Within PBE+D3(BJ), the P(i)^0 defect in Al2BP3 in I-4m2 (supercell of 30 atoms) is found to have a net spin magnetisation per cell of 0.989 Bohr magnetons and a maximum local spin moment of 0.087 Bohr magnetons.
Within PBE, the Vac(Na)^0 defect in KNaSb2O6 in R3 (supercell of 40 atoms) is found to have a net spin magnetisation per cell of 1 Bohr magnetons and a maximum local spin moment of 0.057 Bohr magnetons.
Within rSCAN, the C(N) defect (next to 2 Al) in YScAl4N6 in Cm (16.7% C substitution) is found to have a net spin magnetisation per cell of 1 Bohr magnetons and a maximum local spin moment of 0.223 Bohr magnetons.
Within PBEsol+D3(BJ), the Cl(O) defect (next to 3 Mg and 3 Zn) in Mg2ZnO3 in P-3m1 (1/12 substitution) (remark: doubtful) is found to have a net spin magnetisation per cell of 0.052 Bohr magnetons and a maximum local spin moment of 0.006 Bohr magnetons.